Cleavage through a sheet of Nb on Ru sites in the (0001) plane of Ru (P63/mmc) (3.95 Nb per nm² or 1 per 4 primitive cells of the plane, neutral cell, cut between atomic planes 2.13 Å apart, with Nb on the relaxed surface after cleaving) was studied in r2SCAN, where its Bader charge of Nb equals 1.16 e, its shortest Nb-Ru distance equals 2.67 Å and its height of Nb above the outermost host atom equals 0.09 Å.

Within r2SCAN, an Nb atom dissolved interstitially in amorphous W4N (seeded in the largest open-volume sites and relaxed, site-averaged) (remark: a learned potential made the glass) is found to have a Bader charge of Nb (at rest) of 1.20 e, a Bader volume of Nb (at rest) of 13.0 Å³, a magnetic moment of Nb (at rest) of 0 μB and a distance from Nb to its nearest atom (at rest) of 2.24 Å.

Within r2SCAN on r2SCAN+rVV10 geometries, a Nb atom (bonded to 5 Cl, and to 3 O of the surface) of intact adsorbed NbCl5 on pristine α-Al2O3(0001) (adsorbate coverage of 0.73 per nm²) (remark: at best metastable, as a reacted form is lower; less sure, as electrons probably drifted into a level that the hole pulls down) is found to have a Bader charge of Nb (with the core hole, counting its charge) of 2.17 e and an adsorbate's gain of Bader electrons with the core hole (which overstates the charge transfer) of 0.61.

Within r2SCAN, an Nb atom dissolved interstitially in amorphous W36Si14N50 (seeded in the largest open-volume sites and relaxed, site-averaged) (remark: a learned potential made the glass) is found to have a Bader charge of Nb (at rest) of 1.81 e, a Bader volume of Nb (at rest) of 13.1 Å³, a magnetic moment of Nb (at rest) of 0 μB and a distance from Nb to its nearest atom (at rest) of 2.04 Å.